First-principles data

TASK gives ScTaO4 (#15) a calculated E_gap of 4.80 eV.